DFT results

Calculations on cleavage through a sheet of Ca on Mo sites in the (100) plane of Mo in Im-3m (2.52 Ca per nm² or 1 per 4 primitive cells of the plane, neutral cell, cut between atomic planes 1.58 Å apart) with RPBE on rescaled r2SCAN geometries (remark: the same calculation in r2SCAN missed its lab check; may be of another magnetic state) yield a change in the relaxed work of separation per Ca atom (its segregation energy from the crystal to the new surface, negative if it embrittles) of -4.39 eV and a relative change in the relaxed work of separation (from the pure crystal's) of -29.3 %.